First-principles data

## Al7BN8 in Cm, Sb on Al's site, an ordered alloy, on the 4b site with 4 N neighbours at a mean 1.90 Å
DFT-HSE06 results
remark: a charge may not be stable; the carriers may be the host's own; the host's gap may be too narrow
(2-/3-) defect level above the top of the valence band: 5.01 eV
(2-/3-) defect level below the bottom of the conduction band: 0.04 eV

## the reaction RuCp2* → Ru(Cp)* + (Cp)* on Ru(0001) precovered with 1.9 (Cp) per nm², 1.59 nm² cell
rev-vdW-DF2 results
remark: DFT didn't follow the whole path
length of the breaking Ru-C bond in the transition state: 2.17 angstrom
rigid-slab imaginary frequency at the first-order saddle point, given as a positive number: 113 1/cm
net Bader charge of the adsorbate at the transition state: -0.41 e
ZPE difference between transition state and initial state: -0.18 eV

## reaction IrO(EtCp)* → IrO* + (EtCp)* on Ir(111)
harmonic transition-state theory on r2SCAN+rVV10//rev-vdW-DF2 results
remark: the same calculation in rev-vdW-DF2 missed its lab check on barriers; a much lower path may exist; DFT didn't follow the whole path
base-10 logarithm of the forward reaction rate constant in s⁻¹ at 200 °C: 1.5
base-10 logarithm of the forward reaction rate constant in s⁻¹ at 300 °C: 3.4
base-10 logarithm of the forward reaction rate constant in s⁻¹ at 400 °C: 4.7
log10(k_rev/s⁻¹) at 300 °C, per site at unit coverages: -2.8

## cyclo[CCCHCHCHCHCHCH]* → CHCHCHCHCCCHCH* on Si-terminated IrSi(011) (b < a < c)
RPBE//rev-vdW-DF2 results
remark: not checked against measurements
ΔE_rxn (species adsorbed separately): -0.55 eV